{"compound": "hexagonal silver cobalt oxide (0001) on a rhombohedral gallium oxide (0001) substrate", "method": "r²SCAN+rVV10", "work of separation [J/m²]": 1.20, "shortest distance across [Å]": 2.16, "interface dipole [eV]": -0.274}
{"compound": "Mg3Hf gate on a-Al2O3", "method": "DFT-r2SCAN", "remark": "a learned potential made the glass", "work function of the parted electrode [eV]": 3.40}
{"compound": "SrFI/tungsten diselenide van der Waals heterostructure", "method": "r²SCAN+rVV10", "binding energy [meV/Å²]": 12.0, "spacing [Å]": 3.72, "interface dipole [eV]": -0.0510}
{"compound": "P6/mmm TaB2(10-11) on Fm-3m NiO(100)", "method": "r²SCAN+rVV10 with HSE06 band edges", "remark": "this method failed a lab check: a barrier's change between two metals on one substrate", "electron barrier [eV]": 2.68, "hole barrier [eV]": 1.94}
{"compound": "hexagonal magnesium (0001) on a hexagonal cobalt (0001) substrate, fit 2", "method": "r²SCAN+rVV10", "work of separation [J/m²]": 2.61, "shortest distance across [Å]": 2.51, "contact potential [eV]": -1.19}
{"compound": "β-YSF (0001)/cubic gallium arsenide (111)A heterointerface, fit 3", "method": "r²SCAN+rVV10 with HSE06 band edges", "valence offset (film less substrate) [eV]": -2.59, "conduction offset (film less substrate) [eV]": -0.358}
{"compound": "PtGe on BP(110)", "method": "DFT-r2SCAN", "interface energy [J/m²]": 1.70}
{"compound": "CdIn2GeN4", "space_group": "I-42m, #121", "method": "DFT-r2SCAN", "net magnetic moment [μB/atom]": 0.0}
{"compound": "trigonal CaMg2Bi2 (10-11) on an orthorhombic BaAu2P4 (001) substrate", "method": "r²SCAN+rVV10", "shortest distance across [Å]": 2.56}
{"compound": "Fm-3m ErAs(100) on P42/mnm RuO2(110)", "method": "r²SCAN+rVV10", "work of separation [J/m²]": 1.62, "shortest distance across [Å]": 2.11, "contact potential [eV]": -1.40}
{"compound": "PbFCl-type barium hydride bromide (001) on a cubic germanium (100) substrate", "method": "r²SCAN+rVV10", "work of separation [J/m²]": 0.410, "shortest distance across [Å]": 2.83, "interface dipole [eV]": -0.549}
{"compound": "F-43m BeTe(110) on I-42d CuGaS2(101)", "method": "r²SCAN+rVV10 with HSE06 band edges", "valence offset (film less substrate) [eV]": 0.372, "conduction offset (film less substrate) [eV]": 0.572}